1. MgZn$_{4}$Te$_{5}$ [P3m1]: r2SCAN+rVV10 and r2SCAN largest longitudinal e 0.09 C/m², largest longitudinal d 2.1 pC/N, largest shear d 3.9 pC/N, size of hydrostatic d 0.8 pC/N, largest longitudinal g 24.7 mV m/N, largest thickness coupling k2 0.1 %
2. BaCo$_{2}$(PO$_{4}$)$_{2}$ [R$\bar{3}$]: r2SCAN+U highest phonon frequency 1167 cm-1, mean phonon frequency 447 cm-1, Debye temperature of the mean phonon frequency 857 K, widest phonon gap 299 cm-1, zero point energy 83.1 meV/atom, isochoric specific heat at 298 K 0.501 J/(g K)
3. RbPrS$_{2}$ [R$\bar{3}$m], T/K = 600: r2SCAN+rVV10 cubic forces at classical thermal displacements percent of harmonic 30, four phonon percent of heat carrying phonons scattering 17, tunnelling percent of conductivity 6
4. Sr2FeSbO6 [P21/c]: r2SCAN+U (remark: without LO-TO splitting) highest zone-center phonon frequency 761 cm-1
5. CaSi2B2O8 [P-1], holes: HSE06 with spin–orbit coupling Seebeck coefficient at 600 K (doping 1e+18 per cm³) 714 μV/K, Seebeck coefficient at 600 K (doping 1e+19 per cm³) 516 μV/K, Seebeck coefficient at 600 K (doping 1e+20 per cm³) 318 μV/K, Seebeck coefficient at 600 K (doping 1e+21 per cm³) 126 μV/K
6. spinel HgAl$_{2}$Se$_{4}$: HSE06 with spin–orbit coupling undoped Seebeck coefficient (900 K) -520 μV/K
7. Cd2SnSiAs4 [I-42m], holes: r2SCAN with spin–orbit coupling (remark: The undoped crystal's own electrons and holes change the coefficient by 10 μV/K or more up to 10¹⁹ per cm³ at 300 K, up to 10²⁰ at 600 K and up to 10²⁰ at 900 K, and the second set's often at heavier doping and lower temperature too. Those values, of which some even have their sign reversed, hang on the gap, and on giving electrons and holes the same relaxation time. r2SCAN usually makes a gap too narrow) Seebeck coefficient at 900 K (doping 1e+18 per cm³) -38 μV/K, Seebeck coefficient at 900 K (doping 1e+19 per cm³) -26 μV/K, Seebeck coefficient at 900 K (doping 1e+20 per cm³) 97 μV/K, Seebeck coefficient at 900 K (doping 1e+21 per cm³) 128 μV/K
8. Na4BiIn3S8 [R-3m]: DFT-r2SCAN mean phonon frequency (Na) 149 cm-1, mean phonon frequency (Bi) 88 cm-1, mean phonon frequency (In) 111 cm-1, mean phonon frequency (S) 212 cm-1
9. Lu2(CN2)3 [R-3c]: DFT-r2SCAN highest polar longitudinal frequency 2268 cm-1
10. B19 WIr [Pmma], at 600 K: DFT-r2SCAN (remark: metallic, and in good metals electrons carry most of the heat; by r2SCAN, their part is 62 W/(m K) at 300 K; the lattice part leaves out scattering by electrons, so may be too high) lattice thermal conductivity 17 W/(m K), isotopically pure lattice thermal conductivity 18 W/(m K), lattice thermal conductivity in 100 nm grains 13 W/(m K), lattice thermal diffusivity 6.4 mm²/s, isochoric heat capacity 2.75 MJ/(m³ K), heat capacity weighted anharmonic linewidth percent of frequency 0.46
11. Cd2OTe [I-42d]: r2SCAN with spin–orbit coupling (remark: The undoped crystal's own electrons and holes change the coefficient by 10 μV/K or more up to 10²⁰ per cm³ at 300 K, up to 10²⁰ at 600 K and up to 10²¹ at 900 K, and the second set's often at heavier doping and lower temperature too. Those values, of which some even have their sign reversed, hang on the gap, and on giving electrons and holes the same relaxation time. r2SCAN usually makes a gap too narrow. HSE06 gives these bands a gap of 0.41 eV) undoped Seebeck coefficient (a, 300 K) -82 μV/K, undoped Seebeck coefficient (a, 600 K) -80 μV/K, undoped Seebeck coefficient (a, 900 K) -82 μV/K, undoped Seebeck coefficient (c, 300 K) -64 μV/K, undoped Seebeck coefficient (c, 600 K) -53 μV/K, undoped Seebeck coefficient (c, 900 K) -52 μV/K
12. GeNb$_{2}$O$_{6}$ [Cc]: DFT-r2SCAN (remark: signs depend on the cell's orientation) piezoelectric strain coefficient (d11) 4.4 pC/N, piezoelectric strain coefficient (d12) 0.9 pC/N, piezoelectric strain coefficient (d13) 0.7 pC/N, piezoelectric strain coefficient (d15) 3.6 pC/N, piezoelectric strain coefficient (d24) 11.9 pC/N, piezoelectric strain coefficient (d26) -1.4 pC/N
13. Ba$_{2}$Zr$_{7}$O$_{16}$ [R$\bar{3}$]: DFT-r2SCAN mean phonon frequency (Ba) 125 cm-1, mean phonon frequency (Zr) 221 cm-1, mean phonon frequency (O) 422 cm-1
14. xenotime-type dysprosium orthoarsenate: DFT-r2SCAN static dielectric constant 9
15. GaAlP$_{2}$ [P$\bar{4}$m2], CB electrons: HSE06 with spin–orbit coupling Seebeck coefficient at 900 K (doping 1e+18 per cm³) -659 μV/K, Seebeck coefficient at 900 K (doping 1e+19 per cm³) -461 μV/K, Seebeck coefficient at 900 K (doping 1e+20 per cm³) -269 μV/K, Seebeck coefficient at 900 K (doping 1e+21 per cm³) -114 μV/K
16. Ba$_{3}$HfZr$_{2}$O$_{9}$ [P$\bar{3}$m1]: DFT-r2SCAN mean on site force constant (Ba) 93 N/m, mean on site force constant (Hf) 358 N/m, mean on site force constant (Zr) 346 N/m, mean on site force constant (O) 159 N/m